Simulation summary

At the GGA-PBEsol level, the C14 Al2Hf(0001) surface (P6_3/mmc) shows a γ_surf of 1.74 J m⁻².
At the r²SCAN+rVV10 level, the zinc-blende CdSe(110) surface shows a γ_surf of 0.48 J m⁻².
At the r²SCAN level, the AsBa4CuS3(10-16) surface (P6_3/mmc) shows a γ_surf of 0.68 J m⁻².
At the r²SCAN level, the AsPt2(001) surface (I4/mmm) shows a γ_surf of 0.44 J m⁻².
According to r²SCAN, the Hf2MgO6Sr(100) surface (P4_2/nmc) has a γ_surf of 1.36 J m⁻².
According to r²SCAN, the (01-12) surface of TiTa4N5 (R-3m) has a γ_surf of 2.81 J m⁻².
According to r²SCAN+rVV10, the (210) surface of Cs2(SH)(SeH) (P42/m) has a γ_surf of 0.31 J m⁻².
According to r²SCAN, the BeCaCdF4O4Se(110) surface (I-4m2) has a γ_surf of 0.49 J m⁻².